| crystal | case | method | remark | highest stable charge [e] | lowest stable charge [e] |
|---|---|---|---|---|---|
| m-HfO₂ | Hᵢ-Ti(Hf) complex | HSE06 hybrid DFT | shallow levels aren't counted | 1 | -3 |